Simulation summary

SrMgBiSb (space group P4/nmm, tetragonal) by r2SCAN => ρ$_{calc}$ 5.86 g cm⁻³, E$_{hull}$ (compound itself excluded from the hull) 30 meV per atom, energy of cohesion 2.91 eV per atom, DOS at the Fermi level 0.22 per eV per atom
K3Au4Zn5 (space group P-3m1) by r2SCAN+rVV10 => ρ$_{calc}$ 6.77 g cm⁻³, energy of cohesion 2.41 eV per atom, DOS at the Fermi level 0.29 per eV per atom
SrCa$_2$Bi$_2$ (space group P$\bar{3}$m1, trigonal) by r2SCAN+rVV10 => ρ$_{calc}$ 5.18 g cm⁻³, E$_{hull}$ (compound itself excluded from the hull) -13 meV per atom, energy of cohesion 3.38 eV per atom
CaTl$_3$ (space group Pm$\bar{3}$m, cubic) by r2SCAN => ρ$_{calc}$ 9.68 g cm⁻³, E$_{hull}$ (compound itself excluded from the hull) -10 meV per atom, energy of cohesion 2.37 eV per atom, DOS at the Fermi level 0.50 per eV per atom